First-principles data

crystal & symmetry & case & theory & remark & result \\
\hline
aluminium (Al) & Fm$\bar{3}$m, No. 225 & vacancy-mediated Ca diffusion, substitutional on the Al site, paired with V_Al & PBEsol on r²SCAN geometries & the same calculation in r2SCAN missed its lab check on differences between solutes & E$_{a}$ for diffusion, equilibrium c$_{v}$ 1.08 eV; activation energy for diffusion with a frozen-in vacancy concentration 0.38 eV \\
niobium trialuminide (NbAl$_{3}$) & I4/mmm, No. 139 & vacancy-mediated Cu diffusion, Al-site species + V_Al pair, chemical-potential range cut off by elemental precipitation or spontaneous vacancies, stability against other compounds not imposed & r²SCAN & this method missed its lab check; diffusion in real samples may be far faster & Q with thermal equilibrium vacancies (Nb-rich limit) 3.50 eV; Q with thermal equilibrium vacancies (Al-rich limit) 4.14 eV \\